Calculated properties

DFT-r2SCAN gives an O atom (bonded to 2 In and 1 Ga; 2.65 Å from the defect) at interstitial H (charge -1; as H on metal; nearest metals Zn at 1.6 Å, Zn at 2.0 Å, In at 2.7 Å, Ga at 2.8 Å and Zn at 3.1 Å) in InGaZnO4 (amorphous, quench rate = 270 K/ps) (remark: such values missed their lab check; a learned potential made the glass; usually not the lowest form at this charge; includes a lasting rearrangement of the glass) a NQCC C_Q for ¹⁷O of 4.52 MHz and an asymmetry ηQ of the quadrupole coupling tensor of 0.26.